crystal & system & functional & remark & result \\
\hline
anatase TiO2 (I41/amd) with Ge on 1.56% of the Ti sites (4.6×10²⁰ cm⁻³) & periodic array of neutral dopants, at the undoped r2SCAN lattice, no spin-orbit coupling & LAK on r²SCAN geometries & not checked against measurements & band velocity relative to the undoped band's (corrected for the array's band folding, conduction band, at the level that one electron per dopant would reach) 0.98; spectral weight kept by the unfolded band (conduction band, at the level that one electron per dopant would reach) 97 %; share of the band on Ge (conduction band, at the level that one electron per dopant would reach) 0.0 %; share of the band on the replaced atom before doping (conduction band, at the level that one electron per dopant would reach) 1.5 % \\
V-doped SiGe (F-43m, 3.7×10²⁰ cm⁻³, 1.56% of Ge sites substituted) & ordered alloy, periodically repeated neutral dopants, lattice constants fixed at the undoped r2SCAN values, no SOC & TASK on r²SCAN geometries & not checked against measurements & band velocity relative to the undoped band's (corrected for the array's band folding, at the Fermi surface) 0.78; spectral weight kept by the unfolded band (at the Fermi surface) 79 %; share of the band on V (at the Fermi surface) 12 %; share of the band on the replaced atom before doping (at the Fermi surface) 1.0 % \\
α-Ga$_2$O$_3$ (R-3c) with Ti/(Ti+Ga) = 3.12% (1.3×10²¹ cm⁻³) & periodic neutral dopants, r2SCAN lattice of the undoped material, dopant site symmetry 1, SOC not included & r2SCAN & not checked against measurements; another form is close in energy, and other methods may prefer it; dopant states pin the Fermi level, so the carrier count is an estimate & band velocity relative to the undoped band's (corrected for the array's band folding, conduction band, at the level that one electron per dopant would reach) 0.94; spectral weight kept by the unfolded band (conduction band, at the level that one electron per dopant would reach) 86 %; share of the band on Ti (conduction band, at the level that one electron per dopant would reach) 6.8 %; share of the band on the replaced atom before doping (conduction band, at the level that one electron per dopant would reach) 1.6 % \\
GaAlAs2 (P-4m2) with Cd on 12.5% of the Ga sites (1.4×10²¹ cm⁻³) & ordered alloy, periodic array of neutral dopants, at the undoped r2SCAN lattice, no spin-orbit coupling & LAK on r²SCAN geometries & not checked against measurements; the mass is rough, as the band is strongly mixed & band velocity relative to the undoped band's (corrected for the array's band folding, at the Fermi surface) 0.93 \\
Bi-doped GaSb (F-43m, 5.5×10²⁰ cm⁻³, 3.12% of Sb sites substituted) & periodic dopant array, charge state q = 0, cell fixed to the undoped r2SCAN+rVV10 lattice, no SOC & TASK on r²SCAN geometries & not checked against measurements & band velocity relative to the undoped band's (corrected for the array's band folding, conduction band, at the level that one electron per dopant would reach) 1.01; spectral weight kept by the unfolded band (conduction band, at the level that one electron per dopant would reach) 99 %; share of the band on Bi (conduction band, at the level that one electron per dopant would reach) 1.7 %; share of the band on the replaced atom before doping (conduction band, at the level that one electron per dopant would reach) 1.6 % \\
C-substituted 2H-MoTe$_2$ (P63/mmc, 2.08% of Te replaced, N_C = 5.4×10²⁰ cm⁻³) & ordered uncharged dopants in a bulk layered crystal, r2SCAN+rVV10-optimized lattice of the undoped material, spin-orbit effects ignored & TASK on r²SCAN+rVV10 geometries & not checked against measurements & band velocity relative to the undoped band's (corrected for the array's band folding, valence band, at the level that one hole per dopant would reach) 0.33; spectral weight kept by the unfolded band (valence band, at the level that one hole per dopant would reach) 55 %; share of the band on C (valence band, at the level that one hole per dopant would reach) 1.1 %; share of the band on the replaced atom before doping (valence band, at the level that one hole per dopant would reach) 0.6 % \\
O-doped SiGe (F-43m, 3.7×10²⁰ cm⁻³, 1.56% of Ge sites substituted) & ordered alloy, periodic array of neutral dopants, at the undoped r2SCAN lattice, site symmetry mm2, no spin-orbit coupling & r2SCAN & not checked against measurements & band velocity relative to the undoped band's (corrected for the array's band folding, conduction band, at the level that one electron per dopant would reach) 0.99; spectral weight kept by the unfolded band (conduction band, at the level that one electron per dopant would reach) 88 %; share of the band on O (conduction band, at the level that one electron per dopant would reach) 1.1 %; share of the band on the replaced atom before doping (conduction band, at the level that one electron per dopant would reach) 0.8 % \\
InGaZnO$_4$ (space group R3m) with 1.56% S substitution on the O sublattice (7.7×10²⁰ cm⁻³) & layered host with Ga and Zn in separate planes, neutral periodic dopants, site surrounded by 1 Ga and 3 Zn, undoped r2SCAN lattice kept, Wyckoff site symmetry 3m, no SOC & TASK on r²SCAN geometries & not checked against measurements; another form is close in energy, and other methods may prefer it & band velocity relative to the undoped band's (corrected for the array's band folding, conduction band, at the level that one electron per dopant would reach) 1.01; spectral weight kept by the unfolded band (conduction band, at the level that one electron per dopant would reach) 98 %; share of the band on S (conduction band, at the level that one electron per dopant would reach) 0.9 %; share of the band on the replaced atom before doping (conduction band, at the level that one electron per dopant would reach) 0.7 % \\
diamond-structure Ge (Fd-3m) in which Be replaces 1.56% of the atoms (N_Be = 6.8×10²⁰ cm⁻³) & non-SOC calculation, ordered array of neutral impurities, host at its undoped r2SCAN lattice constants, conduction band edge defined at L & HSE06 on r²SCAN geometries & not checked against measurements & band velocity relative to the undoped band's (corrected for the array's band folding, at the Fermi surface) 1.01; spectral weight kept by the unfolded band (at the Fermi surface) 94 %; share of the band on Be (at the Fermi surface) 2.4 %; share of the band on the replaced atom before doping (at the Fermi surface) 1.6 % \\
wurtzite CdSe (P63mc) with I on 6.25% of the Se sites (1.1×10²¹ cm⁻³) & periodic array of neutral dopants, at the undoped r2SCAN+rVV10 lattice, no spin-orbit coupling & LAK on r²SCAN geometries & not checked against measurements & band velocity relative to the undoped band's (corrected for the array's band folding, at the Fermi surface) 0.99; spectral weight kept by the unfolded band (at the Fermi surface) 95 %; share of the band on I (at the Fermi surface) 2.5 %; share of the band on the replaced atom before doping (at the Fermi surface) 3.3 % \\
Y-substituted InGaZnO$_4$ (R3m, 11.1% of the Zn sublattice, 1.4×10²¹ cm⁻³) & Ga/Zn layer-ordered crystal, periodic neutral dopants, pristine r2SCAN cell, no SOC & LAK on r²SCAN geometries & not checked against measurements & band velocity relative to the undoped band's (corrected for the array's band folding, at the Fermi surface) 0.99; spectral weight kept by the unfolded band (at the Fermi surface) 97 %; share of the band on Y (at the Fermi surface) 1.1 %; share of the band on the replaced atom before doping (at the Fermi surface) 0.9 % \\
substitutionally Sb-doped Zn$_2$SnO$_4$ (P$_{4122}$) (12.5% of Sn sites, 1.5×10²¹ cm⁻³) & periodic charge-neutral doping, pristine r2SCAN lattice constants, SOC not included & TASK on r²SCAN geometries & not checked against measurements & band velocity relative to the undoped band's (corrected for the array's band folding, at the Fermi surface) 1.01; spectral weight kept by the unfolded band (at the Fermi surface) 88 %; share of the band on Sb (at the Fermi surface) 13 %; share of the band on the replaced atom before doping (at the Fermi surface) 3.1 % \\